4H-silicon carbide, (Ti_Si–Mg_Si) defect complex, 4H polytype, charge 0, C1 symmetry, local vibrational mode: the 2nd highest of 4, mostly of atoms other than the defect's Mg, in a phonon gap | r²SCAN (remark: its lab check passed, but had no case like this; the ground state's spin is unsure) | harmonic wavenumber shift Δν̃ of the ²⁶Mg-labelled defect relative to the ²⁴Mg defect: -0.6 cm^-1 | ¹²C→¹³C isotope shift of the harmonic frequency for one C atom 2.12 Å from the defect's Mg: -13.4 cm^-1
the gas-phase ligand exchange ZrCl4 + Ga(CH3)3 → Zr(CH3)Cl3 + Ga(CH3)2Cl | PBE0-D3(BJ)//ωB97X-D3(BJ) (remark: not checked against measurements) | H(products) − H(reactants) at 298 K: 34.0 kJ/mol
breakdown of CHOH already adsorbed on iridium (100) into CH* and OH* | r²SCAN+rVV10//rev-vdW-DF2 (remark: the same calculation in rev-vdW-DF2 missed its lab check) | forward barrier E_a,fwd, referenced to the adsorbed reactant: 0.36 eV
Cl-terminated Si0.5Ge0.5(100)-(2×1) with one Cl per dimer atom, etch step (*Si)SiCl3 → *SiCl + SiCl2(g) (SiCl2 leaving; once the site has reacted with 2 Cl2), at the Si (initially Cl 2.05/2.05/2.06 Å, Si 2.46 Å) where the 2.06 Å and 2.46 Å bonds break, 1.22 nm² cell area | RPBE//r²SCAN+rVV10 (remark: not checked against measurements; includes the strain of a crowded layer; may include the relief of strain in an etched pit; one random arrangement of the alloy) | reaction energy to the adsorbed final state, before desorption: 0.10 eV
amorphous-phase In2O3, O atom (bonded to 4 In; 3.28 Å from the defect) at interstitial H (charge +1; as a hydroxyl; nearest metals In at 2.4 Å, In at 2.4 Å, In at 2.5 Å, In at 2.7 Å and In at 3.5 Å) | r²SCAN (remark: not checked against measurements; a learned potential made the glass; the structure isn't a minimum in HSE06; without the cell's charged background, about 0.2 eV higher per unit of positive charge; with the core hole its sign may differ) | initial-state O 1s binding energy relative to the average for oxygen in the defect-free film: -0.11 eV | initial-state O 1s core-level binding energy shift relative to the same atom in the defect-free structure: 0.05 eV
transition state of the gas-phase silylation Ni(Me-amd)2 + SiH4 → Ni(Me-amd)(SiH3) + HMe-amd, triplet path; HMe-amd: N,N'-dimethylacetamidine, Me-amd: N,N'-dimethylacetamidinate | ωB97X-D3(BJ) | absolute value of the imaginary frequency: 1289 cm^-1 | length of the additional Ni-H bond between the two reactants: 1.77 angstrom | bond order (Mayer) of the additional Ni···H bonding interaction between the reactants: 0.23 | Hirshfeld charge of the first reactant fragment: 0.08 e | net spin population on the first reactant fragment: 1.88
amorphous InGaO_x (In/Ga = 1/1), O atom (bonded to 2 In and 1 Ga; 2.72 Å from the defect) at an O vacancy holding two H (charge +2; as one H on metal and a hydroxyl; the missing O was bonded to 2 In and 1 Ga; nearest metals Ga at 1.8 Å, In at 2.3 Å, In at 2.9 Å, In at 3.7 Å and Ga at 3.7 Å) | r²SCAN (remark: not checked against measurements; a learned potential made the glass; without the cell's charged background, about 0.2 eV higher per unit of positive charge; with the core hole its sign may differ) | initial-state O 1s binding energy relative to the average for oxygen in the defect-free film: -0.19 eV | initial-state O 1s core-level binding energy shift relative to the same atom in the defect-free structure: 0.13 eV
C (Fd-3m), S on C's site, charge +1, spin 1/2, about C3v symmetry, nucleus: C with 4 C at 1.53 to 1.55 Å, 3.9 Å from the atom with the most spin, mean of 6 alike | HSE | ¹³C Fermi contact term a: 7.24 MHz | dipolar part of the ¹³C hyperfine interaction, (A∥ − A_iso)/2: 0.54 MHz | spin density integrated over the atom's Voronoi cell: 0.005 electrons | spin-up minus spin-down s occupation in the atom's PAW sphere: 0.001 electrons | N_p↑ − N_p↓ in the atom's PAW sphere: 0.002 electrons
an O vacancy with added S near the interface of monoclinic HfO2(001) on amorphous SiO2, 0.2 Å into the monoclinic HfO2 from interface 1 | HSE (remark: one site in one model; shallow levels aren't counted; the defect moves or rebonds away from this site; includes a wider rearrangement of the stack) | preferred charge state with E_F at the top of the valence band of monoclinic HfO2: 2 e | lowest-formation-energy charge state for E_F at the conduction band edge of m-HfO2: 0.00 e
clean m-HfO2(-111), Ta atom (in F4Ta; bonded to 4 F, and to 3 O of the surface) of reacted TaF5 (split into F4Ta (on Hf and O) and F (on Hf)), at a coverage of 0.76/nm² | PBEsol ΔSCF on r²SCAN+rVV10 geometries (remark: not checked against measurements; other products may be lower; less sure for a transition metal in a compound) | Ta 4f7/2 XPS peak shift in binding energy, referenced to Ta with 5 bonded F neighbours in TaF5 vapour: -3.40 eV
bare TiO2 anatase (101) surface, C atom (bonded to 3 F and C) of intact adsorbed CF3COOH, at a coverage of 0.86/nm² | r²SCAN+rVV10 | shortest C–F bond length: 1.33 angstrom | longest C–F bond length: 1.34 angstrom | length of the C–C bond: 1.55 angstrom | height z (z = 0 at the top heavy atom of the adsorbate-free surface): 2.8 angstrom
amorphous In-Ga-Zn oxide (In:Ga:Zn = 4:1:1), O atom (neighbours Ga at 1.87 Å (which has 4 O), Ga at 1.98 Å (4 O), Zn at 2.05 Å (3 O), In at 2.18 Å (5 O); 2.54 Å from the defect) at an O vacancy (charge 0; the missing O was bonded to 2 In, 1 Ga and 1 Zn; nearest metals Zn at 1.7 Å, Ga at 1.7 Å, In at 2.4 Å, In at 2.4 Å and Ga at 3.3 Å) | r²SCAN with half a core hole (remark: such values missed their lab check; a learned potential made the glass) | oxygen K-edge absorption threshold shift ΔE relative to the same atom in the absence of the defect: -0.66 eV | centre-of-gravity shift of the O K-edge absorption spectrum with respect to the same atom in the defect-free cell: -0.19 eV
fragmentation of Si(CH3)2(OC(CH3)(CHC(CH3)(O))) adsorbed on Cu(111) into the surface species Si(CH3)2 and 2,4-pentanedionate, acac: acetylacetonate | harmonic transition-state theory on optB88-vdW//rev-vdW-DF2 (remark: the same calculation in rev-vdW-DF2 missed its lab check on barriers; no saddle was found on the path) | log10 of the forward rate constant in s⁻¹ at 200 °C: 5.6 | log10 of the forward rate constant in s⁻¹ at 300 °C: 7.2 | log10 of the forward rate constant in s⁻¹ at 400 °C: 8.4 | log10 of the reverse rate coefficient in s⁻¹ per surface site at 300 °C, for unit coverages of the reacting species: 12.2
gas-phase reaction WO(NH2)2Cl2 + NH3 → WO(NH2)3Cl + HCl | transition-state theory with Eckart tunneling on CCSD(T)//ωB97X-D3(BJ) (remark: the same calculation in ωB97M-V missed its lab check on rates; its basis overbinds saddles with such heavy atoms, so the barrier is probably too low) | log₁₀[k_∞(100 °C)/(cm³ molec⁻¹ s⁻¹)]: -19.1 | log₁₀[k_∞(200 °C)/(cm³ molec⁻¹ s⁻¹)]: -17.9 | log₁₀[k_∞(300 °C)/(cm³ molec⁻¹ s⁻¹)]: -17.1 | log₁₀[k_∞(400 °C)/(cm³ molec⁻¹ s⁻¹)]: -16.5
reaction Ru(dmpd)2* → Ru(dmpd)* + dmpd* on Ru(0001) precovered with 1.3 dmpd per nm², 1.59 nm² cell, dmpd: 2,4-dimethylpentadienyl | harmonic transition-state theory on r²SCAN+rVV10//rev-vdW-DF2 (remark: the same calculation in rev-vdW-DF2 missed its lab check on clean surfaces' barriers; the saddle is mainly another motion than the bond's breaking; may be too fast, as any rise to the separated fragments isn't counted) | log10 of the forward rate constant in s⁻¹ at 200 °C: 2.0 | log10 of the forward rate constant in s⁻¹ at 300 °C: 3.9 | log10 of the forward rate constant in s⁻¹ at 400 °C: 5.3
HCl + Ge(OH)3(NHGeF3) reaction yielding GeF3Cl + Ge(OH)3(NH2) in water, solutes in molecular (undissociated) form, 1 M in pure water, implicit solvation only | ωB97M-V/SMD//B3LYP-D4 (remark: checked against only a few measurements) | ΔG of reaction (25 °C): -16.1 kJ/mol | electronic energy difference ΔE_el (products minus reactants): -14.5 kJ/mol
θ-alumina, (F_O–F_O) defect complex, charge -1, spin 1/2, on the O site with 3 Al at a mean 1.83 Å and the O site with 3 Al at a mean 1.79 Å, about C1 symmetry, nucleus: F with 2 Al at 1.81 to 1.82 Å, part of the defect, 3.0 Å from the atom with the most spin | r²SCAN on HSE06 geometries (remark: in a test radical the isotropic part was over 25% off the all-electron value) | ¹⁹F isotropic hfc constant: 34.6 MHz | axial component b of the fluorine-19 hyperfine interaction (A∥ = a_iso + 2b): 6.97 MHz
elementary step Co(CO)3(NO)* → Co(CO)3* + NO* on CoSi(100) (Co/Si termination) precovered with 12.8 H per nm², supercell area of 1.17 nm² | optB88-vdW//rev-vdW-DF2 (remark: the same calculation in rev-vdW-DF2 missed its lab check on clean surfaces' barriers; the layer rearranges into a higher form than its reference, and a lower one may exist; only an estimate, as no saddle converged; further bonds break past the saddle) | TS energy vs. gas-phase reactant: 0.09 eV
zinc-blende boron phosphide (#216), H_P center, charge state -1, 1 unpaired electron, off-center H, free-carrier scattering neglected | r²SCAN + T-matrix and Boltzmann transport (remark: this method missed its lab check on dopants that give free carriers; leaves out scattering by the defect's spin or reorientation; rough, as it's largely extrapolated to long waves) | κ_ph (T = 300 K, n_def = 1 × 10²¹ cm⁻³): 51.1 W/m-K
amorphous Si3N4 substrate covered with NH2 at 4.3 per nm² and NH at 4.3 per nm², etch step (*N)SiF3 + HF(g) → *NH + SiF4(g) (HF breaking the last Si-N back bond, with a neighbouring group of the surface as the proton's relay; once the site has reacted with 2 HF), Si site, reactant r(Si-F) = 1.57, 1.58, 1.59 Å and r(Si-N) = 1.68 Å, rupture of the 1.68 Å bond, A_cell = 1.16 nm² | r²SCAN+rVV10 (remark: not checked against measurements; its edge-sharing tetrahedra may be unusually reactive; one patch of a glass that a learned potential made; one site of one small amorphous model; the reference surface relaxed to a lower form; the surface is metastable, as it has a lower form) | energy of the separated products relative to the separated reactants: -0.69 eV | reaction energy ΔE_r (free reactants to adsorbed products, desorption excluded): -1.10 eV | energy required to desorb the volatile reaction product: 0.41 eV
bare AlAs (110) surface, reaction H2S(g) → SH* + H* (dissociative adsorption; SH goes to the Al atom and H to the As atom) at two bonded surface atoms (bare Al and bare As), cell area 1.36 nm² | HSE06-D3(BJ)//r²SCAN+rVV10 (remark: its k-points omit Γ, so the gap may be too wide) | calculated electronic gap of the thin slab model with its surface states prior to the reaction step: 2.20 eV | energy of the slab's highest occupied state with respect to vacuum prior to reaction: -6.00 eV | energy of the slab's lowest unoccupied state relative to the vacuum level before reaction: -3.80 eV | calculated E_gap (thin slab, incl. surface states, TS): 2.26 eV | calculated post-reaction bandgap of the thin slab with surface states included and the products still adsorbed: 2.27 eV
the reaction Cu(hfac)2* → Cu(hfac)* + hfac* on Al/Cu-terminated θ-CuAl2(101), hfac: hexafluoroacetylacetonate | r²SCAN+rVV10//rev-vdW-DF2 (remark: the same calculation in rev-vdW-DF2 missed its lab check; the program warned about an electronic state; it probably has a faster way to split; no saddle was found on the path; further bonds break past the saddle) | E_max of the proposed path vs. gas-phase reactant: -4.06 eV
SiF3(SiH2SiH3) + H2O reaction yielding SiF3(OH) + Si2H6 in water, solutes in molecular (undissociated) form, 1 M in pure water, implicit solvation only | r²SCAN-D4/SMD//B3LYP-D4 (remark: checked against only a few measurements) | ΔG of reaction (25 °C): -115.4 kJ/mol
monoclinic zirconia, (Nb_Zr–Cl_O) defect complex, charge 0, spin 1, on the O site with 3 Zr at a mean 2.09 Å, about C1 symmetry, nucleus: O with 3 Zr at 2.14 to 2.29 Å and 1 Nb at 2.23 Å, 2.23 Å from the atom with the most spin | HSE | smallest-magnitude principal value of the ¹⁷O hyperfine tensor: 0.77 MHz | ¹⁷O HFC principal value A_ii (second largest in magnitude): -2.17 MHz | ¹⁷O HFC principal value A_ii (greatest in magnitude): 4.42 MHz | core-polarisation term of the isotropic ¹⁷O HFCC: 1.05 MHz
Mo(NH3)Cp2 adsorbed on Mo/N-terminated β-Mo2N(001) | rev-vdW-DF2 (remark: this method missed its lab check; an adsorbate's ring lies on the surface, and has nearly left its metal) | ΔE_f [Mo(s), CH4(g), NH3(g), H2(g) reference]: 8.38 eV
HfI4* + SiH3* → HfI3* + SiH3I* over Si-terminated HfSi(210), with the axes ordered b < c < a | harmonic transition-state theory on RPBE//rev-vdW-DF2 | lg(k_f/s⁻¹) at 200 °C, site-normalised, unit coverages: 5.0 | lg(k_f/s⁻¹) at 300 °C, site-normalised, unit coverages: 6.3 | lg(k_f/s⁻¹) at 400 °C, site-normalised, unit coverages: 7.2 | log10 of the reverse rate coefficient in s⁻¹ per surface site at 300 °C, for unit coverages of the reacting species: 7.2
adsorbate-free hexagonal La2O3(0001), N atom (bonded to 2 C and Hf, and to La of the surface; one of 3 alike) of intact adsorbed HfCp(NMe2)3, at a coverage of 0.83/nm² | PBEsol ΔSCF on r²SCAN+rVV10 geometries (remark: its lab check passed, but had no case like this; a little less sure, as it converged slowly) | E_B(N 1s) (adsorbate-free surface E_vac = 0, calibrated to one experimental line): 402.58 eV
wurtzite AlN (P63mc), Hf on Al's site next to Hf on Al's site, charge +1, spin 1/2, about Cs symmetry, nucleus: Al with 4 N at 1.88 to 1.89 Å, 3.19 Å from the atom with the most spin, mean of 2 alike | r²SCAN on HSE06 geometries (remark: the isotropic part lacks core polarization) | isotropic ²⁷Al HFCC: 14.8 MHz | ²⁷Al anisotropic hyperfine constant b (A∥ = a + 2b): 0.86 MHz
diamond cubic silicon, (N_i–Bi_Si) defect complex, charge +1, spin 1/2, about Cs symmetry, nucleus: Si with 4 Si at 2.34 to 2.36 Å, 3.73 Å from the atom with the most spin, mean of 2 alike | r²SCAN on HSE06 geometries (remark: sensitive to the k-mesh; the isotropic part lacks core polarization) | A_iso(²⁹Si): -22.3 MHz | anisotropic ²⁹Si hyperfine constant b (A∥ = a + 2b): -3.39 MHz
fluorite calcium fluoride, O hopping between interstitial positions, path: the lowest for long-range travel, charge 0 | HSE (remark: a rival form or path lies close; not checked against measurements) | activation volume for migration (positive when the barrier increases with pressure): 5.9 Å^3 | lowest slope of migration energy vs. tensile biaxial strain in the (001) plane among hop orientations: -58 meV/% | rate of change of the diffusion barrier with equibiaxial tensile strain in the (001) plane, highest value over orientations: -21 meV/% | lower limit over orientations of the slope of hopping barrier versus tensile strain, uniaxial loading along [110]: -36 meV/% | highest change in migration barrier per unit tensile strain over all orientations, uniaxial stress along [110]: 25 meV/%
near-interfacial V_O defect with one H atom added, a-HfO2 on a-Al2O3, 0.1 Å into the a-Al2O3 from interface 1 | HSE (remark: one site in one model; shallow levels aren't counted; the passivant doesn't stay bonded at the defect; the defect moves or rebonds away from this site; its depth differs with its charge) | q(E_F = E_VBM), a-HfO2: 4 e
NbSi2 (P6222), C40 structure, in shear on (0001) along [-12-10], other stresses relaxed | RPBE | τ_true(γ = 1.4%): 1.83 GPa | τ_true(γ = 3.5%): 4.55 GPa | τ_true(γ = 7%): 8.96 GPa | τ_true(γ = 10.5%): 13.1 GPa | τ_true(γ = 14%): 16.6 GPa | τ_true(γ = 17.5%): 19.2 GPa